* α-quartz SiO2(0001), geminal silanol coverage 9.7 nm⁻², reaction O-H* + Si2Cl6 → O-Si(SiCl3)Cl2* + HCl (first ligand exchange; SiCl3 = trichlorosilyl), 1.44 nm² cell: r2SCAN+rVV10 (remark: this method missed its lab check on barriers; a higher saddle may lie on the way; the saddle covers only part of the step) activation energy from the adsorbed state 0.93 eV, ΔE‡ measured from the infinitely separated reactants 0.39 eV, ΔE‡_rev (adsorbed products) 0.95 eV, ΔE‡_overall, largest rise from any state to a subsequent one, desorption step included 0.93 eV